First-principles data

crystal	symmetry	method	remark	formation energy per atom [eV/atom]
V2AlFe5	C222	MACE-MPA-0 (machine-learned potential)	-	-0.11
Ga<sub>4</sub>Ti<sub>2</sub>Ca	I4/mmm, no. 139	r²SCAN+SOC	doubtful: it includes the strain energy of another functional's geometry	-0.49
ordered Ba<sub>0.5</sub>Sr<sub>0.5</sub>Cl<sub>2</sub>	R-3m, no. 166	PBEsol	-	-2.59
Zn<sub>4</sub>Y<sub>2</sub>Mg	C2/m, no. 12	PBEsol	-	-0.34